With DFT-PBEsol, we obtain for GaAlIn2Se4 (P1, no. 1) an aggregate compressional wave velocity VP of 2.671 km s⁻¹, a transverse sound velocity vt of the polycrystalline aggregate of 1.450 km s⁻¹ and a ΘD (elastic) of 163.1 K.

With PET-OMAD-S (machine-learned potential), we obtain for LiZnSb (F-43m) an aggregate compressional wave velocity VP of 4.067 km s⁻¹, a transverse sound velocity vt of the polycrystalline aggregate of 2.210 km s⁻¹ and a ΘD (elastic) of 267.0 K.

Calculations on Mg5ZnS2Se2Te2 (P1) with DFT-PBEsol yield an aggregate compressional wave velocity VP of 4.458 km s⁻¹, a transverse sound velocity vt of the polycrystalline aggregate of 2.146 km s⁻¹ and a ΘD (elastic) of 241.7 K.

With SevenNet-0 (machine-learned potential), we obtain for ZnNaRb2F6 (Fm-3m, no. 225) an aggregate compressional wave velocity VP of 3.976 km s⁻¹, a transverse sound velocity vt of the polycrystalline aggregate of 2.133 km s⁻¹ and a ΘD (elastic) of 280.8 K.